Bis(cyclopentadienyl)dihydridomolybdenum adsorbed on clean (0001) facet of Co (0.84 nm² surface unit cell) was studied in r2SCAN+rVV10 (remark: crowded by its periodic images; the adsorbed molecule has a nearly broken bond), where its shortest distance from the molecule's Mo to the surface's Co equals 2.54 Å, its shortest distance from the molecule's C to the surface's Co equals 2.06 Å, its elongation of the molecule's most stretched Mo-C bond on adsorption equals 74 % and its net Bader charge of the adsorbed molecule equals -0.72 e.